Computed values

ZnSc₂La (space group P4/mmm), Va_Zn⁰ center, simulation box of 32 atoms by DFT-r2SCAN -> average displacement of first-nearest-neighbor atoms away from the defect site -0.048 Å, greatest distance moved by any host atom 0.101 Å
Zn₈AgMg₃ (space group P3m1), Va_Zn⁰ center (site 2 of 4), simulation box of 36 atoms by BEEF-vdW -> average DOS within approximately ±0.4 eV of the Fermi level 0.270 states/eV per atom
Al₅Ga₃P₂As₆ (space group R3m), In_Al center (site 4 of 5), 1 out of 15 by WC (remark: doubtful: it includes the strain energy of another functional's geometry) -> substitution energy 0.7 eV
strontium selenite (SrSeO₃) (space group Pnma), (100) surface, 12.5-Å-thick slab by vdW-DF-cx -> valence band maximum below the vacuum level 5.4 eV
Ga₂In₃Sc₃N₈ (space group P2/m), Va_In⁰ center (site 2 of 2), 32-atom cell, chemical potentials of the pure elements by r²SCAN+D3(BJ)-ATM -> E_form 4.2 eV
Ge₁₅C (space group P1) by DFT-r2SCAN -> cell parameter a 3.924 Å, unit-cell edge length b 8.758 Å, unit cell dimension c 10.37 Å
AlB2-type HfB2 (space group P6/mmm), neutral B vacancy, 24-atom cell, Hf-rich by DFT-PBEsol -> E_form 2.2 eV
W4Mo4Cr (space group Fmmm), (010) surface, 14.0 Å film by DFT-r2SCAN -> calculated energy band gap 0.0 eV
Al₅Cu₇Zr (space group C2) by DFT-HSE06 -> average DOS within approximately ±0.4 eV of the Fermi level 0.221 states/eV per atom
dititanium carbide (Ti₂C) (space group I4₁/amd), Ru_Ti center, 1 out of 16 by DFT-r2SCAN -> substitution energy 1.5 eV
MnMgRb₂F₆ (space group Fm3̄m), Au_Mg center, 1 out of 4 by DFT-r2SCAN -> cell parameter a 8.396 Å, average nearest-neighbor distance at the 6-coordinate dopant site 2.285 Å, atomic volume change ΔΩ/Ω0 4.131 %
Ni₄PtSc₅ (space group P4/mmm), (110) surface, 8.9-Å-thick slab by DFT-HSE06 -> work function φ 3.5 eV
AlNb₂C MAX phase, S_C center, 1 out of 8 by DFT-r2SCAN -> average DOS within approximately ±0.4 eV of the Fermi level 0.384 states/eV per atom
In₂CaTe₃S (space group C2) by DFT-HSE06 -> theoretical density 5.032 g/cm^3, mean nearest-neighbour distance 2.745 Å, cell parameter a 6.929 Å, unit-cell edge length b 11.28 Å, unit cell dimension c 6.700 Å, β (conventional cell) 120.4 °
Ca9Sn3O2 (space group P-3m1), neutral Sn vacancy (site 2 of 2), 28-atom cell by SOGGA11 -> M_tot per cell 1.999 μB, largest local magnetic moment (spin contribution) 0.080 μB
YIrSi3 (space group I4mm), (100) surface, 6.2 Å film by MS-PBEl (remark: doubtful: it includes the strain energy of another functional's geometry) -> surface formation energy 1.3 J/m^2
YTi2Pd9 (space group P4/mmm), neutral Ti-on-Pd antisite (site 2 of 4), 24-atom cell, from the pure elements by DFT-r2SCAN -> E_form 1.0 eV
PtPd₃Ge₂ (space group C2/c) by BLYP (remark: doubtful: it includes the strain energy of another functional's geometry) -> ΔHf -0.3 eV/atom
Sc4RhPd2Ga (space group R-3m), In substituting for Ga, 1 in 4 by DFT-HSE06 -> substitution energy 0.5 eV
AlCoGd₃S₇ (space group P6₃), Co_Gd⁰ center, simulation box of 24 atoms by DFT-HSE06 -> calculated largest energy gap near the Fermi level 1.594 eV, calculated energy gap between occupied and unoccupied states 1.594 eV, M_tot per cell 37 μB, largest local magnetic moment (spin contribution) 7.030 μB
PdCuSn4 (space group Fmmm), neutral Pd vacancy, 24-atom cell by DFT-r2SCAN -> average DOS within approximately ±0.4 eV of the Fermi level 0.400 states/eV per atom
BiAlSr₂O₆ (space group P2₁/c), Va_O⁰ center (site 2 of 3), 40-atom cell, chemical potentials of the pure elements by MACE-MPA-0 (machine-learned potential) -> E_form 1.5 eV
Al₂Co₂Ti (space group R3m) by DFT-r2SCAN (remark: doubtful: it includes the strain energy of another functional's geometry) -> ΔHf -0.1 eV/atom
Zn₃Cd₂Te₅ (space group Cm), Cu_Cd center (site 2 of 2), 1 out of 6 by DFT (LDA) -> calculated largest energy gap near the Fermi level 0.761 eV, calculated energy gap between occupied and unoccupied states 0.000 eV; vs experiment: Cd0.4Zn0.6Te (alloy, zincblende, F-43m): optical gap 1.7 eV (film, direct, thermally evaporated, annealed at 400 C in Ar, UV-VIS-NIR spectroscopy)